Simulation summary

Q: What does r2SCAN give for lithium incorporated on the cadmium sublattice in CdHg3Te4 (P-43m) (1/4 substitution)?
A: The energy of substitution is -0.4 eV.

Task: estimate the PBE result for Ni6PGaSn (P-6).
Answer: V/N 13 Å³ per atom